The reaction Se-Se + HCl → Se-Cl + H-Se of one molecule with one Se-Se bond in non-crystalline GeSe$_2$ (at one 2.34 Å bond picked for a low transition state and for a low product, with the attacked Se bonded to 1 Se and 1 Ge, and the leaving Se to 1 Se and 1 Ge at an angle of 101° to the bond, with the molecule beside it, before it reacts) was studied in r²SCAN+rVV10 (remark: a learned potential made the glass), where its distance from the attacked Se to the leaving Se equals 2.35 Å, its distance from the attacked Se to the molecule's Cl equals 3.67 Å, its distance from the molecule's Cl to the transferred H equals 1.32 Å and its distance from the leaving Se to the transferred H equals 5.24 Å.

Within r²SCAN+rVV10, the reaction Se-Se + H2O → Se-OH + H-Se of one molecule with one Se-Se bond in amorphous As2Se3 (at one 2.36 Å bond picked for a low transition state, with the attacked Se bonded to 1 Se and 1 As, and the leaving Se to 1 Se and 1 As at an angle of 99° to the bond, with the molecule beside it, before it reacts) (remark: a learned potential made the glass) is found to have a distance from the attacked Se to the leaving Se of 2.37 Å, a distance from the attacked Se to the molecule's O of 3.80 Å, a distance from the molecule's O to the transferred H of 0.97 Å and a distance from the leaving Se to the transferred H of 2.51 Å.